## Ni3PdPt4Bi8 (P-3m1, #164)
PBEsol results
density of states within about 0.4 eV of the Fermi energy: 0.538 states/eV per atom

## MgMnCu4Al2 (P4/mmm, #123), constrained to the MgMnCu4Zn2 lattice
r2SCAN results
density of states within about 0.4 eV of the Fermi energy: 0.291 states/eV per atom
maximum local spin moment: 3.816 μ_B

## Fe5Co2Ni5 (C2/m, #12)
vdW-DF-C09 results
density of states within about 0.4 eV of the Fermi energy: 1.000 states/eV per atom
degree of spin polarisation around EF: -40.96 %
maximum local spin moment: 2.577 μ_B

## CaMnO2 (P4/mmm, #123), parallel magnetic moments
PBEsol results
density of states within about 0.4 eV of the Fermi energy: 0.259 states/eV per atom
degree of spin polarisation around EF: -48.68 %
maximum local spin moment: 3.015 μ_B

## WPtGe (Pnma, #62)
r2SCAN+SOC results
density of states within about 0.4 eV of the Fermi energy: 0.563 states/eV per atom

## Fe7Mn3PdNi3 (P4mm, #99)
r2SCAN results
density of states within about 0.4 eV of the Fermi energy: 0.632 states/eV per atom
degree of spin polarisation around EF: -51.85 %
maximum local spin moment: 3.648 μ_B

## K7CuO4 (Imm2)
r2SCAN results
density of states within about 0.4 eV of the Fermi energy: 0.387 states/eV per atom

## TiPdGe (Pnma), -1.5% biaxial strain in the (100) plane
LDA results
density of states within about 0.4 eV of the Fermi energy: 0.421 states/eV per atom
energy difference ΔE with respect to the unstrained lattice: 6.639 meV atom⁻¹
average in-plane stress (σxx + σyy)/2 (tensile > 0): -4.801 GPa

## K2AgYb3S6 (C2/m, #12)
r2SCAN results
remark: doubtful: a missing or small moment may come from starting with too little spin, or none
density of states within about 0.4 eV of the Fermi energy: 2.675 states/eV per atom

## Zr3TiSe4 (Fdd2), -1.6% biaxial strain in the (100) plane
PBEsol results
density of states within about 0.4 eV of the Fermi energy: 0.460 states/eV per atom
energy difference ΔE with respect to the unstrained lattice: 6.797 meV atom⁻¹
average in-plane stress (σxx + σyy)/2 (tensile > 0): -3.659 GPa

## TaV3Co4Ge4 (Cc, #9)
r2SCAN results
density of states within about 0.4 eV of the Fermi energy: 0.710 states/eV per atom
ΔE relative to the Pm configuration: 2.634 meV atom⁻¹

## Pt2Ni2AgRu3 (P1, #1)
HSE06 results
remark: doubtful: the average over energy may be far from the value at the Fermi level itself, and can even change the other way
density of states within about 0.4 eV of the Fermi energy: 0.831 states/eV per atom